Computed values

compound & system & method & remark & free-radical NH binding energy (positive for binding), total charge +1 unchanged [eV] & free-radical NH binding energy (positive for binding), total charge 0 unchanged [eV] & binding energy (positive if bound) relative to a free NH radical (Fermi level at the VBM of 4H-SiC) [eV] & binding energy (positive if bound) relative to a free NH radical (Fermi level at mid-gap of 4H-SiC) [eV] & binding energy (positive if bound) relative to a free NH radical (Fermi level at the CBM of 4H-SiC) [eV] \\
\hline
O vacancy with added NH near the interface of SiO2 on the polar faces of 4H-SiC & 0.7 Å into the amorphous SiO$_2$ from interface 2, the C face (000$\bar{1}$) of 4H-SiC against SiO$_2$ & HSE06 & one site in one model; not checked against measurements & 5.91 & 4.90 & 5.25 & 4.90 & 4.90 \\